Computed values

We ran LC-ωPBE-D3(BJ)/SMD//B3LYP-D4 with no outer waters on the aqueous conversion of [Pb(C2H5O7P2)(H2O)3]⁻ (roughly square pyramidal, singlet, ligand bound by 2 phosphoryl O, protonated at alcohol O and phosphoryl O) to [Pb(C2H5O7P2)(H2O)]⁻ (seesaw, singlet, ligand bound by 3 phosphoryl O, protonated at alcohol O and phosphoryl O) (balanced by liquid water; ligand, in any protonation state: 1-hydroxyethane-1,1-diphosphonate) (remark: not checked against measurements) and found that its standard Gibbs energy change at 25 °C is -33.4 kJ/mol.
We ran r2SCAN-D4/SMD//B3LYP-D4 with no outer waters on the aqueous conversion of [Hf(C6H12NO3)(OH)(H2O)2] (capped octahedral, singlet, ligand bound by 3 alcohol O and 1 amine N) to [Hf(C6H12NO3)(OH)(H2O)] (octahedral, singlet, ligand bound by 3 alcohol O and 1 amine N) (balanced by liquid water; ligand, in any protonation state: triethanolamine) (remark: not checked against measurements) and found that its standard Gibbs energy change at 25 °C is 0.5 kJ/mol.
We ran r2SCAN-D4/SMD//B3LYP-D4 with no outer waters on the aqueous conversion of [Zr(C5H8NO4)(OH)3(H2O)] (distorted octahedral, singlet, ligand bound by 2 carboxyl O, protonated at amine N) to [Zr(C5H7NO4)(OH)2(H2O)] (octahedral, singlet, ligand bound by 1 amine N and 2 carboxyl O) (balanced by liquid water; ligand, in any protonation state: L-glutamate) (remark: not checked against measurements) and found that its standard Gibbs energy change at 25 °C is 8.0 kJ/mol.
When the aqueous conversion of [Y(C2H4O7P2)(H2O)4]⁻ (capped trigonal prismatic, singlet, ligand bound by 3 phosphoryl O, protonated at alcohol O) to [Y(C2H5O7P2)(OH)(H2O)6]⁻ (dodecahedral, singlet, ligand bound by 1 phosphoryl O, protonated at alcohol O and phosphoryl O) (balanced by liquid water; ligand, in any protonation state: 1-hydroxyethane-1,1-diphosphonate) is calculated with r2SCAN-D4/SMD//B3LYP-D4 with no outer waters (remark: not checked against measurements), the standard Gibbs energy change at 25 °C is 31.0 kJ/mol.
When the aqueous conversion of [ReO3(C4H5O6)(H2O)] (distorted octahedral, singlet, ligand bound by 1 alcohol O and 1 carboxyl O, protonated at alcohol O and carboxyl O ×2) to [ReO2(C4H4O6)(OH)(H2O)] (octahedral, singlet, ligand bound by 1 alcohol O and 1 carboxyl O, protonated at alcohol O and carboxyl O) (balanced by liquid water; ligand, in any protonation state: L-tartrate) is calculated with ωB97M-V/SMD//B3LYP-D4 with no outer waters (remark: not checked against measurements), the standard Gibbs energy change at 25 °C is 7.1 kJ/mol.
When the aqueous conversion of [Ru(C10H12N2O8)(H2O)]⁻ (octahedral, doublet, ligand bound by 2 amine N and 3 carboxyl O) to [Ru(C10H12N2O8)(H2O)]⁻ (capped octahedral, doublet, ligand bound by 2 amine N and 4 carboxyl O) (ligand, in any protonation state: ethylenediaminetetraacetate) is calculated with ωB97M-V/SMD//B3LYP-D4 with 12 explicit outer waters and a learned potential's vibrations (remark: not checked against measurements; unsure by about 10 kJ/mol; a structure keeps a stray imaginary mode), the standard Gibbs energy change at 25 °C is 28.0 kJ/mol.
When the aqueous conversion of [In(C3H4N2)2(OH)(H2O)3]²⁺ (octahedral, singlet, ligand bound by 2 ring N, protonated at ring N ×2) to [In(C3H4N2)2(OH)(H2O)2]²⁺ (trigonal bipyramidal, singlet, ligand bound by 2 ring N, protonated at ring N ×2) (balanced by liquid water; ligand, in any protonation state: pyrazole) is calculated with PBE0-D3(BJ)/SMD//B3LYP-D4 with no outer waters (remark: not checked against measurements), the standard Gibbs energy change at 25 °C is 17.2 kJ/mol.
When the aqueous conversion of [Cd(C2O4)2(H2O)2]²⁻ (distorted octahedral, singlet, ligand bound by 4 carboxyl O) to [Cd(C2O4)2(H2O)]²⁻ (trigonal bipyramidal, singlet, ligand bound by 4 carboxyl O) (balanced by liquid water; ligand, in any protonation state: oxalate) is calculated with PBE0-D3(BJ)/SMD//B3LYP-D4 with no outer waters (remark: not checked against measurements), the standard Gibbs energy change at 25 °C is -4.7 kJ/mol.
When the aqueous conversion of [Cd(C3H3O4)(H2O)5]⁺ (octahedral, singlet, ligand bound by 1 carboxyl O, protonated at carboxyl O) to [Cd(C3H3O4)(H2O)4]⁺ (octahedral, singlet, ligand bound by 2 carboxyl O, protonated at carboxyl O) (balanced by liquid water; ligand, in any protonation state: malonate) is calculated with PBE0-D3(BJ)/SMD//B3LYP-D4 with no outer waters (remark: not checked against measurements), the standard Gibbs energy change at 25 °C is 14.7 kJ/mol.
We ran PBE0-D3(BJ)/SMD//B3LYP-D4 with no outer waters on the aqueous conversion of [Cu(C3H4N2)2(OH)(H2O)2]⁺ (square pyramidal, doublet, ligand bound by 2 ring N, protonated at ring N ×2) to [Cu(C3H4N2)2(OH)(H2O)]⁺ (square planar, doublet, ligand bound by 2 ring N, protonated at ring N ×2) (balanced by liquid water; ligand, in any protonation state: pyrazole) (remark: not checked against measurements) and found that its standard Gibbs energy change at 25 °C is 2.3 kJ/mol.
We ran PBE0-D3(BJ)/SMD//B3LYP-D4 with no outer waters on the aqueous conversion of [WO3(C2H3NO2)]²⁻ (distorted trigonal bipyramidal, singlet, ligand bound by 1 O on N and 1 carbonyl O) to [WO3(C2H3NO2)(H2O)]²⁻ (octahedral, singlet, ligand bound by 1 O on N and 1 carbonyl O) (balanced by liquid water; ligand, in any protonation state: acetohydroxamate) (remark: not checked against measurements) and found that its standard Gibbs energy change at 25 °C is 19.5 kJ/mol.
When the aqueous conversion of [WF2(OH)2(H2O)2] (distorted octahedral, triplet) to [WF2(OH)2(H2O)] (trigonal bipyramidal, triplet) (reaction balanced with liquid water) is calculated with PBE0-D3(BJ)/SMD//B3LYP-D4 with no outer waters (remark: not checked against measurements), the standard Gibbs energy change at 25 °C is 11.5 kJ/mol.
We ran r2SCAN-D4/SMD//B3LYP-D4 with no outer waters on the aqueous conversion of [Sn(C2O4)2(H2O)2] (octahedral, singlet, ligand bound by 4 carboxyl O) to [Sn(C2HO4)(C2O4)(OH)(H2O)2] (octahedral, singlet, ligand bound by 3 carboxyl O, protonated at carboxyl O) (balanced by liquid water; ligand, in any protonation state: oxalate) (remark: not checked against measurements) and found that its standard Gibbs energy change at 25 °C is 6.0 kJ/mol.
We ran PBE0-D3(BJ)/SMD//B3LYP-D4 with no outer waters on the aqueous conversion of [Zr(C6H5O)(OH)(H2O)6]²⁺ (dodecahedral, singlet, ligand bound by 1 phenolic O) to [Zr(C6H5O)(OH)(H2O)5]²⁺ (pentagonal bipyramidal, singlet, ligand bound by 1 phenolic O) (balanced by liquid water; ligand, in any protonation state: phenolate) (remark: not checked against measurements) and found that its standard Gibbs energy change at 25 °C is 5.1 kJ/mol.
When the aqueous conversion of [TeO(C2H5NO2)(OH)2] (seesaw, singlet, ligand bound by 1 carboxyl O, protonated at amine N) to [Te(C2H5NO2)(OH)4] (square pyramidal, singlet, ligand bound by 1 carboxyl O, protonated at amine N) (balanced by liquid water; ligand, in any protonation state: glycinate) is calculated with LC-ωPBE-D3(BJ)/SMD//B3LYP-D4 with no outer waters (remark: not checked against measurements), the standard Gibbs energy change at 25 °C is 29.9 kJ/mol.
When the aqueous conversion of [Ca(C5H7O2)(OH)(H2O)3] (distorted octahedral, singlet, ligand bound by 2 carbonyl O) to [Ca(C5H7O2)(OH)(H2O)2] (trigonal bipyramidal, singlet, ligand bound by 2 carbonyl O) (balanced by liquid water; ligand, in any protonation state: acetylacetonate) is calculated with PBE0-D3(BJ)/SMD//B3LYP-D4 with no outer waters (remark: not checked against measurements), the standard Gibbs energy change at 25 °C is 15.7 kJ/mol.
We ran ωB97M-V/SMD//B3LYP-D4 with no outer waters on the aqueous conversion of [Bi(H3SiO4)(OH)(H2O)5]⁺ (distorted pentagonal bipyramidal, singlet, ligand bound by 1 O, protonated at O ×3) to [Bi(H3SiO4)(OH)(H2O)4]⁺ (pentagonal pyramidal, singlet, ligand bound by 1 O, protonated at O ×3) (balanced by liquid water; ligand, in any protonation state: silicate) (remark: not checked against measurements) and found that its standard Gibbs energy change at 25 °C is -12.7 kJ/mol.
We ran ωB97M-V/SMD//B3LYP-D4 with 12 explicit outer waters and a learned potential's vibrations on the aqueous conversion of [TaO(C6H8N3O2)(OH)2] (octahedral, singlet, ligand bound by 1 amine N, 1 carboxyl O and 1 ring N, protonated at ring N) to [TaO(C6H8N3O2)(OH)2(H2O)] (octahedral, singlet, ligand bound by 1 amine N and 1 carboxyl O, protonated at ring N) (balanced by liquid water; ligand, in any protonation state: L-histidinate) (remark: not checked against measurements; unsure by about 10 kJ/mol) and found that its standard Gibbs energy change at 25 °C is 5.0 kJ/mol.
We ran r2SCAN-D4/SMD//B3LYP-D4 with no outer waters on the aqueous conversion of [Hg(SO4)2(H2O)4]²⁻ (octahedral, singlet, ligand bound by 2 sulfuryl O) to [Hg(SO4)2(H2O)3]²⁻ (square pyramidal, singlet, ligand bound by 2 sulfuryl O) (balanced by liquid water; ligand, in any protonation state: sulfate) (remark: not checked against measurements) and found that its standard Gibbs energy change at 25 °C is -8.5 kJ/mol.
When the aqueous conversion of [Ge(C6H4O2)(H2O)] (trigonal pyramidal, singlet, ligand bound by 2 phenolic O) to [Ge(C6H4O2)] (bent, singlet, ligand bound by 2 phenolic O) (balanced by liquid water; ligand, in any protonation state: catecholate) is calculated with r2SCAN-D4/SMD//B3LYP-D4 with no outer waters (remark: not checked against measurements), the standard Gibbs energy change at 25 °C is 10.6 kJ/mol.
We ran r2SCAN-D4/SMD//B3LYP-D4 with no outer waters on the aqueous conversion of [TiO(C2H3O2)2(OH)2]²⁻ (distorted octahedral, singlet, ligand bound by 3 carboxyl O) to [TiO(C2H3O2)2(OH)2]²⁻ (square pyramidal, singlet, ligand bound by 2 carboxyl O) (ligand, in any protonation state: acetate) (remark: not checked against measurements) and found that its standard Gibbs energy change at 25 °C is 7.5 kJ/mol.
When the aqueous conversion of [Fe(C6H12NO4)(H2O)2]²⁺ (distorted octahedral, sextet, ligand bound by 2 alcohol OH, 1 amine N and 1 carboxyl O, protonated at coordinated alcohol O ×2) to [Fe(C6H13NO4)(OH)(H2O)3]²⁺ (octahedral, sextet, ligand bound by 1 alcohol OH and 1 carboxyl O, protonated at alcohol O, amine N and coordinated alcohol O) (balanced by liquid water; ligand, in any protonation state: bicinate) is calculated with LC-ωPBE-D3(BJ)/SMD//B3LYP-D4 with no outer waters (remark: not checked against measurements), the standard Gibbs energy change at 25 °C is 26.9 kJ/mol.
When the aqueous conversion of [Ce(C3H2O4)2(H2O)4] (square antiprismatic, singlet, ligand bound by 4 carboxyl O) to [Ce(C3H2O4)2(H2O)3] (capped trigonal prismatic, singlet, ligand bound by 4 carboxyl O) (balanced by liquid water; ligand, in any protonation state: malonate) is calculated with ωB97M-V/SMD//B3LYP-D4 with no outer waters (remark: not checked against measurements), the standard Gibbs energy change at 25 °C is 8.4 kJ/mol.
We ran LC-ωPBE-D3(BJ)/SMD//B3LYP-D4 with no outer waters on the aqueous conversion of [Au(SO4)(OH)(H2O)2] (square planar, singlet, ligand bound by 1 sulfuryl O) to [Au(SO4)(OH)(H2O)] (square planar, singlet, ligand bound by 2 sulfuryl O) (balanced by liquid water; ligand, in any protonation state: sulfate) (remark: not checked against measurements) and found that its standard Gibbs energy change at 25 °C is 8.8 kJ/mol.